When orthorhombic GeAsSe (Pnna) is calculated with r2SCAN+rVV10, the rms displacement of Se along the a axis at 298 K is 0.135 Å, the b-axis RMS displacement of Se at 298 K is 0.132 Å and the √⟨u_c²⟩ of Se at 298 K is 0.126 Å.